DFT results

- ML hafnium diselenide contacted by ruthenium (10-11): r2SCAN+rVV10 with HSE06 band edges (remark: the sheet didn't stay whole; this method failed a lab check: a barrier's change between two contacts, against spectra) Φ_Bn 0.613 eV, Φ_Bp 0.523 eV
- R-3m RbNdO2(0001) on P42/mnm SnO2(100): r2SCAN+rVV10 ideal work of separation 0.540 J/m^2, minimum interfacial distance 2.96 angstrom, interface dipole potential -3.95 eV